Formula; Case; Functional; Remark; Energy of the hydroxyl pair with respect to the undissociated molecule [eV]
incorporated water (one molecule, as H2O or two hydroxyls) in low-density InGaZnO4 glass (ρ = 4.75 g·cm⁻³); at a site beside a void where it rests at charge 0 as two hydroxyls, with O bonded to Ga at 1.84 Å, In at 2.45 Å, and O bonded to Zn at 1.92 Å, In at 2.25 Å; HSE06 (relaxed in HSE06); "a learned potential made the glass; not checked against measurements, and a related check on crystals missed; one site in one model"; -0.37